Computed values

Q: What does r2SCAN with independent particles and HSE06's gap, at long wavelengths give for beryllium carbonate (space group P3121, #152) (gap: HSE06, wavelength: 589, thickness: 500)?
A: The long-wave refractive index by independent particles is 1.64 and the long-wave birefringence by independent particles is 0.001.

Q: What does r2SCAN give for Sr5MnO7 (space group P4/mmm, #123)?
A: The formation energy is -2.9 eV per atom.

Task: estimate the HSE06's gap, shifted by Allen-Heine-Cardona theory (r2SCAN) and a learned potential's expansion (of a structure that only it relaxed) result for Na3LaO3 (space group Pm-3m, #221).
Answer: band gap at 300 K, with r2SCAN's phonons 1.93 eV

Q: What does PBE give for KNaSeO3 (space group P63)?
A: The magnetic moment is 0.0 μB per atom.

Q: What does r2SCAN give for RbCuFeF6 (space group P1)?
A: The lead of parallel spins over the best other order is -61.5 meV per magnetic atom.

Q: What does r2SCAN+U give for La2CoRuO6 (space group R-3)?
A: The density is 7.17 g/cm³ and the energy above competing phases is 12 meV/atom.

Q: What does r2SCAN give for MnCr2SeS3 (space group Cm)?
A: The calculated least direct gap is 1.04 eV.

Q: What does r2SCAN give for Ca2Pt (space group Pnma, #62)?
A: The magnetic moment is 0.0 μB per atom.

Task: estimate the r2SCAN+rVV10 result for BaZnGeF6 (space group P21/m, #11).
Answer: bulk modulus 45 GPa

Q: What does r2SCAN+U+rVV10 give for MnRuOBr4 (space group P2/m, #10)?
A: The formation energy is -0.9 eV per atom.

Q: What does r2SCAN+U give for Rb2CrF4 (space group I4/mmm, #139)?
A: The largest atomic moment is 3.16 μB, the magnetisation is 0.00 T and the lead of parallel spins over the best other order is -3 meV per magnetic atom.

Q: What does r2SCAN give for LiMgAlF6 (space group P-31c, #163)?
A: The bulk modulus is 100 GPa.